Computed values

formula & space group & functional & result \\
\hline
TmAsS & Pnma & r²SCAN & per-axis rms displacement of Tm atoms from equilibrium at 298 K 0.073 Å; per-axis rms displacement of As atoms from equilibrium at 298 K 0.077 Å; per-axis rms displacement of S atoms from equilibrium at 298 K 0.073 Å \\
MgCd$_{3}$O$_{4}$ & P$\bar{4}$3m & r²SCAN & per-axis rms displacement of Mg atoms from equilibrium at 298 K 0.102 Å; per-axis rms displacement of Cd atoms from equilibrium at 298 K 0.114 Å; per-axis rms displacement of O atoms from equilibrium at 298 K 0.109 Å \\
Ca$_{2}$ZnP$_{2}$ & Cmc2$_{1}$ & r²SCAN & per-axis rms displacement of Ca atoms from equilibrium at 298 K 0.099 Å; per-axis rms displacement of Zn atoms from equilibrium at 298 K 0.101 Å; per-axis rms displacement of P atoms from equilibrium at 298 K 0.088 Å \\
Ba$_{5}$Ir$_{2}$O$_{9}$ & P321 & r²SCAN & per-axis rms displacement of Ba atoms from equilibrium at 298 K 0.095 Å; per-axis rms displacement of Ir atoms from equilibrium at 298 K 0.065 Å; per-axis rms displacement of O atoms from equilibrium at 298 K 0.094 Å \\
Pr$_{3}$WO$_{6}$Cl$_{3}$ & P6$_{3}$/m & r²SCAN & per-axis rms displacement of Pr atoms from equilibrium at 298 K 0.072 Å; per-axis rms displacement of W atoms from equilibrium at 298 K 0.057 Å; per-axis rms displacement of O atoms from equilibrium at 298 K 0.078 Å; per-axis rms displacement of Cl atoms from equilibrium at 298 K 0.092 Å \\
Sr2CuO2Cl2 & I4/mmm & r²SCAN & per-axis rms displacement of Sr atoms from equilibrium at 298 K 0.086 Å; per-axis rms displacement of Cu atoms from equilibrium at 298 K 0.075 Å; per-axis rms displacement of O atoms from equilibrium at 298 K 0.089 Å; per-axis rms displacement of Cl atoms from equilibrium at 298 K 0.104 Å \\
zeta-Nb$_{2}$O$_{5}$ & - & r²SCAN & per-axis rms displacement of Nb atoms from equilibrium at 298 K 0.063 Å; per-axis rms displacement of O atoms from equilibrium at 298 K 0.082 Å \\
SrPO$_{3}$F & P2$_{1}$/c & r²SCAN & per-axis rms displacement of Sr atoms from equilibrium at 298 K 0.090 Å; per-axis rms displacement of P atoms from equilibrium at 298 K 0.081 Å; per-axis rms displacement of O atoms from equilibrium at 298 K 0.111 Å; per-axis rms displacement of F atoms from equilibrium at 298 K 0.118 Å \\
GdCoGa$_{2}$ & Cmmm & r²SCAN & per-axis rms displacement of Gd atoms from equilibrium at 298 K 0.089 Å; per-axis rms displacement of Co atoms from equilibrium at 298 K 0.083 Å; per-axis rms displacement of Ga atoms from equilibrium at 298 K 0.087 Å \\
Ta4BTe8 & Pbam & r²SCAN+rVV10 & per-axis rms displacement of Ta atoms from equilibrium at 298 K 0.074 Å; per-axis rms displacement of B atoms from equilibrium at 298 K 0.079 Å; per-axis rms displacement of Te atoms from equilibrium at 298 K 0.094 Å \\
BaPr$_{2}$ZnO$_{5}$ & I4/mcm & r²SCAN & per-axis rms displacement of Ba atoms from equilibrium at 298 K 0.087 Å; per-axis rms displacement of Pr atoms from equilibrium at 298 K 0.066 Å; per-axis rms displacement of Zn atoms from equilibrium at 298 K 0.072 Å; per-axis rms displacement of O atoms from equilibrium at 298 K 0.094 Å \\
perovskite CaSnO$_{3}$ & - & r²SCAN & per-axis rms displacement of Ca atoms from equilibrium at 298 K 0.081 Å; per-axis rms displacement of Sn atoms from equilibrium at 298 K 0.054 Å; per-axis rms displacement of O atoms from equilibrium at 298 K 0.081 Å \\
SrCaMgBi$_{2}$ & Cmc2$_{1}$ & r²SCAN+rVV10 & per-axis rms displacement of Sr atoms from equilibrium at 298 K 0.128 Å; per-axis rms displacement of Ca atoms from equilibrium at 298 K 0.113 Å; per-axis rms displacement of Mg atoms from equilibrium at 298 K 0.118 Å; per-axis rms displacement of Bi atoms from equilibrium at 298 K 0.107 Å \\
Y$_{2}$FeSbO$_{7}$ & Imma & r²SCAN+U & per-axis rms displacement of Y atoms from equilibrium at 298 K 0.079 Å; per-axis rms displacement of Fe atoms from equilibrium at 298 K 0.063 Å; per-axis rms displacement of Sb atoms from equilibrium at 298 K 0.049 Å; per-axis rms displacement of O atoms from equilibrium at 298 K 0.075 Å \\
orthorhombic perovskite KCaF$_{3}$ & - & r²SCAN & per-axis rms displacement of K atoms from equilibrium at 298 K 0.145 Å; per-axis rms displacement of Ca atoms from equilibrium at 298 K 0.093 Å; per-axis rms displacement of F atoms from equilibrium at 298 K 0.149 Å \\
2H-CuGaO$_{2}$ & - & r²SCAN & per-axis rms displacement of Cu atoms from equilibrium at 298 K 0.097 Å; per-axis rms displacement of Ga atoms from equilibrium at 298 K 0.063 Å; per-axis rms displacement of O atoms from equilibrium at 298 K 0.068 Å \\
InHfTaO$_{6}$ & P$\bar{3}$1c & r²SCAN & per-axis rms displacement of In atoms from equilibrium at 298 K 0.064 Å; per-axis rms displacement of Hf atoms from equilibrium at 298 K 0.067 Å; per-axis rms displacement of Ta atoms from equilibrium at 298 K 0.061 Å; per-axis rms displacement of O atoms from equilibrium at 298 K 0.074 Å \\
Co$_{4}$MnS$_{8}$ & C2/m & r²SCAN & per-axis rms displacement of Co atoms from equilibrium at 298 K 0.080 Å; per-axis rms displacement of Mn atoms from equilibrium at 298 K 0.083 Å; per-axis rms displacement of S atoms from equilibrium at 298 K 0.085 Å \\
LiTbSe2 & R-3m & r²SCAN & per-axis rms displacement of Li atoms from equilibrium at 298 K 0.205 Å; per-axis rms displacement of Tb atoms from equilibrium at 298 K 0.095 Å; per-axis rms displacement of Se atoms from equilibrium at 298 K 0.095 Å \\
NiCu$_{3}$ & Cmmm & r²SCAN & per-axis rms displacement of Ni atoms from equilibrium at 298 K 0.073 Å; per-axis rms displacement of Cu atoms from equilibrium at 298 K 0.074 Å \\
ZnAlVO$_{4}$ & Imma & r²SCAN+U & per-axis rms displacement of Zn atoms from equilibrium at 298 K 0.069 Å; per-axis rms displacement of Al atoms from equilibrium at 298 K 0.061 Å; per-axis rms displacement of V atoms from equilibrium at 298 K 0.058 Å; per-axis rms displacement of O atoms from equilibrium at 298 K 0.067 Å \\
AuAsSe & Pca2$_{1}$ & r²SCAN+rVV10 & per-axis rms displacement of Au atoms from equilibrium at 298 K 0.113 Å; per-axis rms displacement of As atoms from equilibrium at 298 K 0.109 Å; per-axis rms displacement of Se atoms from equilibrium at 298 K 0.111 Å \\
NaY(SO$_{4}$)$_{2}$ & P2$_{1}$/m & r²SCAN & per-axis rms displacement of Na atoms from equilibrium at 298 K 0.142 Å; per-axis rms displacement of Y atoms from equilibrium at 298 K 0.084 Å; per-axis rms displacement of S atoms from equilibrium at 298 K 0.086 Å; per-axis rms displacement of O atoms from equilibrium at 298 K 0.115 Å \\
NaSn(C$_{2}$O$_{4}$)F·H$_{2}$O & P$\bar{1}$ & r²SCAN+rVV10 & per-axis rms displacement of Na atoms from equilibrium at 298 K 0.155 Å; per-axis rms displacement of Sn atoms from equilibrium at 298 K 0.141 Å; per-axis rms displacement of H atoms from equilibrium at 298 K 0.202 Å; per-axis rms displacement of C atoms from equilibrium at 298 K 0.137 Å; per-axis rms displacement of O atoms from equilibrium at 298 K 0.160 Å; per-axis rms displacement of F atoms from equilibrium at 298 K 0.151 Å \\